Computed values

[rev-vdW-DF2] hafnium platinum silicide HfPtSi (space group P2_1/m, no. 11), (0 1 0)-oriented surface, d_slab = 7.8 Å (remark: doubtful: it includes the strain energy of another functional's geometry): surface energy = 2.57 J/m2
[AM05] chalcopyrite AgGaS2 (space group I-42d), Pt substituting for Ag, 25% Pt: net spin moment of the cell = 0.906 μB, largest spin moment on one atom = 0.426 μB
[DFT-r2SCAN] intermetallic Ca5Mg4Y (space group P4/mmm, no. 123), (1 1 0)-oriented surface, d_slab = 10.9 Å (remark: doubtful): density of states within about 0.2 eV of the Fermi level = 0.977 states/eV per atom
[DFT-HSE06] magnesium nickel arsenide MgNi4As2 (space group P4_2/mnm, no. 136), (0 0 1)-oriented surface, d_slab = 5.5 Å: work function = 4.46 eV
[SCAN0] LiNbO3-type MgTiO3 (space group R3c), Sr substituting for Ti, 1 in 8 (remark: doubtful): calculated widest gap near the Fermi level = 3.158 eV [expt.: undoped MgTiO3 (R-3): band gap = 3.7 eV (298 K)]
[DFT-HSE06] titanium manganese phosphide Ti6MnP2 (space group P-62m, no. 189): calculated band gap = 0.00 eV
[HISS] intermetallic AgCu2Al2 (space group P4/mbm, no. 127), (1 0 1)-oriented surface, d_slab = 10.3 Å: density of states within about 0.2 eV of the Fermi level = 0.252 states/eV per atom
[r2SCAN+rVV10] La2ZnCrO6 (space group R-3), (11-20) surface, 11.1 Å film: largest spin moment on one atom = 2.476 μB
[PBEsol+DMFT] niobium copper telluride NbCuTe2 (space group P2_1/m, no. 11), (0 0 1)-oriented surface, d_slab = 6.9 Å: largest lasting moment of a d shell in the paramagnet = 0.109 μB, largest instantaneous moment of a d shell = 1.728 μB, mass enhancement of the quasiparticles = 1.079
[PET-MAD-S 1.6 (machine-learned potential)] intermetallic Y6Cu4AgAu (space group I4/mmm, no. 139): bulk modulus = 72 GPa
[DFT-PBEsol] zinc tungsten nitride ZnWN2 (space group P6_3mc, no. 186): formation energy = -0.47 eV/atom
[DFT-PBEsol] intermetallic Hf4RuRh3 (space group I4/mmm, no. 139) (remark: without LO-TO splitting): highest zone-center phonon = 172 cm-1
[DFT-r2SCAN] CsSrCl3 (space group P4/mbm), (100) surface, 15.5 Å film: ionization potential = 7.10 eV
[DFT-r2SCAN] scandium hafnium palladium germanide Sc2HfPd3Ge3 (space group Amm2, no. 38), neutral Sc-on-Pd antisite defect (4-fold site), supercell of 36 atoms: mean outward shift of the defect site's first shell of neighbours = 0.061 Å, largest shift of a host atom = 0.157 Å
[DFT-PBEsol] S2 Te3 Zn5 (space group I-4m2, no. 119): volume = 24.2 Å³/atom
[DFT-HSE06] RuCo2Ni3Al6 (space group Pmm2), neutral Ni vacancy (next to 8 Al, 2 Co, 3 Ni and 1 Ru), 24-atom cell: density of states within about 0.4 eV of the Fermi level = 0.270 states/eV per atom, spin polarisation near the Fermi level = -1.19 %
[DFT-PBEsol] Ag3 S3 Se1 V1 (space group R3m, no. 160), Cd replacing Ag, 1 in every 12 substituted (remark: doubtful): calculated widest gap near the Fermi level = 0.283 eV
[r2SCAN+D3(BJ)-ATM] I4 In1 Li1 O12 (space group P-1, no. 2), freestanding sheet, 2-layer-thick film: cleavage energy = 0.54 J/m2
[DFT-PBEsol] triiron silicide (Fe3Si) (space group Fm-3m, no. 225), vanadium replacing Si, 1 in every 8 substituted (remark: doubtful): substitution energy = 0.98 eV
[DFT-r2SCAN] Mg2Cd3Se5 (space group I-4m2), I substituting for Se (site 1 of 3), 1 in 25: lattice constant a = 4.316 Å, lattice constant c = 30.41 Å, mean distance from the doped site to its 4 nearest neighbours = 3.026 Å, change in volume per atom = 1.977 %
[DFT-HSE06] zirconium titanium nickel silicide Zr2Ti5NiSi8 (space group Pm, no. 6), neutral Si-site vacancy (site 3 of 8), supercell of 32 atoms: density of states within about 0.4 eV of the Fermi level = 0.417 states/eV per atom
[DFT-r2SCAN] zirconium cobalt silicide ZrCo3Si2 (space group C2/m, no. 12), neutral Si-site vacancy (7-fold site), 36-site supercell, all Δμ = 0 relative to the elemental phases (remark: doubtful: the cells may be in different spin or electronic states, so their differences needn't come from the stated change): formation energy = 2.96 eV
[r2SCAN+SOC] Au5Ag6Ga (space group Immm), (001) surface, 11.9 Å film: density of states within about 0.2 eV of the Fermi level = 0.301 states/eV per atom
[DFT-r2SCAN] PtNi2Cu5 (space group I4/mmm), (100) surface, 9.0 Å film (remark: doubtful): density of states within about 0.2 eV of the Fermi level = 0.946 states/eV per atom